Calculated properties

Within HISS, the vacancy–C complex (Va_O–C_O) in monoclinic HfO₂ in P2₁/c, #14 (on the O site with 4 Hf neighbours at a mean 2.20 Å and the O site with 3 Hf neighbours at a mean 2.08 Å, net spin 1 μB at charge +1 and 0 μB at charge 0) (remark: one charge is never the lowest (negative U); the host also self-traps holes; such values missed their lab check) is found to have a vertical emission energy if radiative (hole capture at charge 0) of 1.89 eV and a vertical photoionization energy (hole release from charge +1) of 4.10 eV.

The H–Si complex (Hᵢ–Si_Al) in alpha-Al₂O₃ (net spin 1 μB at charge +1 and 0 μB at charge 0, in a metastable form at charge 0) was studied in DD-r²SCAN (remark: one charge is never the lowest (negative U); such values missed their lab check), where its vertical emission energy if radiative (electron capture at charge +1) equals 1.93 eV, its vertical photoionization energy (electron release from charge 0) equals 7.20 eV, its vertical emission energy if radiative (hole capture at charge 0) equals 2.95 eV and its vertical photoionization energy (hole release from charge +1) equals 8.22 eV.

The vacancy–vacancy complex (Va_O–Va_O) in HfZrO₄ (hafnium zirconium oxide) in Pc, #7 (on the O site with 2 Hf + 1 Zr neighbours at a mean 2.11 Å and the O site with 2 Hf + 2 Zr neighbours at a mean 2.19 Å, net spin 1 μB at charge -1 and 0 μB at charge -2, in a metastable form at charge -1) was studied in DD-r²SCAN (remark: one charge is never the lowest (negative U); such values missed their lab check), where its vertical emission energy if radiative (electron capture at charge -1) equals 0.26 eV and its vertical photoionization energy (electron release from charge -2) equals 1.77 eV.

Within HISS, Ga incorporated on the Zr sublattice (Ga_Zr) in monoclinic ZrO₂ (net spin 2 μB at charge +1 and 1 μB at charge 0, in a metastable form at charge 0) (remark: the same atoms are lower as another defect; such values missed their lab check) is found to have a vertical emission energy if radiative (electron capture at charge +1) of 3.34 eV.

Re incorporated on the Al sublattice (Re_Al) in AlN (aluminum nitride) (net spin 0 μB at charge 0 and 1 μB at charge -1, in a metastable form at charge -1) was studied in HISS (remark: such values missed their lab check), where its vertical emission energy if radiative (electron capture at charge 0) equals 0.73 eV, its vertical photoionization energy (electron release from charge -1) equals 2.31 eV, its vertical emission energy if radiative (hole capture at charge -1) equals 4.30 eV and its vertical photoionization energy (hole release from charge 0) equals 5.89 eV.

Within DD-r²SCAN, the Te–Ga complex (Te_Si–Ga_Si) in Si (net spin 0 μB at charge +1 and 1 μB at charge 0) (remark: depends on the cell's size; such values missed their lab check) is found to have a vertical emission energy if radiative (electron capture at charge +1) of 0.10 eV, a vertical photoionization energy (electron release from charge 0) of 0.15 eV, a vertical emission energy if radiative (hole capture at charge 0) of 1.00 eV and a vertical photoionization energy (hole release from charge +1) of 1.05 eV.

Hg incorporated on the Ti sublattice (Hg_Ti) in rutile TiO₂ in P4₂/mnm, #136 (net spin 1 μB at charge +1 and 0 μB at charge 0) was studied in DD-r²SCAN (remark: one charge is never the lowest (negative U); depends on the cell's size; such values missed their lab check), where its vertical emission energy if radiative (electron capture at charge +1) equals 1.64 eV and its vertical photoionization energy (electron release from charge 0) equals 3.39 eV.

The O–Si complex (Oᵢ–Si_C) in 4H-SiC (on the hexagonal site of C, net spin 1 μB at charge -1 and 0 μB at charge -2) was studied in DD-r²SCAN (remark: one charge is never the lowest (negative U); such values missed their lab check), where its vertical emission energy if radiative (electron capture at charge -1) equals 0.23 eV, its vertical photoionization energy (electron release from charge -2) equals 1.78 eV, its vertical emission energy if radiative (hole capture at charge -2) equals 1.73 eV and its vertical photoionization energy (hole release from charge -1) equals 3.28 eV.